DFT results

compound	symmetry	system	method	result	expt.
defect chalcopyrite CdAl2S4	I-4	+2% biaxial strain in the (110) plane	HSE06@PBE	calculated smallest direct gap 3.839 eV	unstrained CdAl2S4 (tetragonal, I-4): band gap 4.2 eV (approximate)
hexagonal ordered Mo0.5W0.5S2	No. 187	-	PBE+D3(BJ)	volume 17.3 Å³ per atom	-
W2MoS6O3	Cmmm	-	PBEsol	volume 22.6 Å³ per atom	-
rhombohedral ordered Hf0.4Zr0.6O2	No. 166	+1.5% biaxial strain in the (11-20) plane	PBE	hole mass (harmonic mean over directions) 0.719 m_e; energy relative to the unstrained cell 5.640 meV/atom; mean in-plane stress, positive in tension 5.635 GPa	-